Computed values

Ba2SrTeO6 (Fm-3m) by r2SCAN -> mean Bader effective charge Q_B of Ba 1.61 e, mean Bader effective charge Q_B of Sr 1.59 e, mean Bader effective charge Q_B of Te 3.43 e, mean Bader effective charge Q_B of O -1.37 e
K2ZrS4 (No. 61) by r2SCAN+rVV10 -> mean Bader effective charge Q_B of K 0.83 e, mean Bader effective charge Q_B of Zr 2.16 e, mean Bader effective charge Q_B of S -0.95 e
G-phase Mg6Ni16Si7 by r2SCAN -> mean Bader effective charge Q_B of Mg 1.60 e, mean Bader effective charge Q_B of Ni -0.63 e, mean Bader effective charge Q_B of Si 0.08 e
K4CeAc3O8 (R-3m) by r2SCAN+U -> mean Bader effective charge Q_B of K 0.81 e, mean Bader effective charge Q_B of Ce 2.04 e, mean Bader effective charge Q_B of Ac 2.16 e, mean Bader effective charge Q_B of O -1.47 e
Pd3VTe8 (No. 12) by r2SCAN+rVV10 -> mean Bader effective charge Q_B of Pd -0.15 e, mean Bader effective charge Q_B of V 1.10 e, mean Bader effective charge Q_B of Te -0.08 e
CsTb2Ag3Te5 (No. 63) by r2SCAN+rVV10 -> mean Bader effective charge Q_B of Cs 0.77 e, mean Bader effective charge Q_B of Ag 0.12 e, mean Bader effective charge Q_B of Tb 1.77 e, mean Bader effective charge Q_B of Te -0.93 e
KHgF3 (No. 221) by r2SCAN -> mean Bader effective charge Q_B of K 0.93 e, mean Bader effective charge Q_B of Hg 1.32 e, mean Bader effective charge Q_B of F -0.75 e
MoMnB3 (Cmcm) by r2SCAN -> mean Bader effective charge Q_B of Mo 1.05 e, mean Bader effective charge Q_B of Mn 0.72 e, mean Bader effective charge Q_B of B -0.59 e